First-principles data

* TiMoSi4 (space group F222): DFT-PBE ΔEf -0.5 eV atom⁻¹
* cubic ScMg2TaS6 (space group Fm-3m): PET-OMAD-S (machine-learned potential) ΔEf -0.8 eV atom⁻¹
* rhombohedral Ga2TeSe (space group R3m): DFT (LDA) ΔEf -0.4 eV atom⁻¹
* trigonal SbCrNbO6 (space group P321): PBE+U ΔEf -2.3 eV atom⁻¹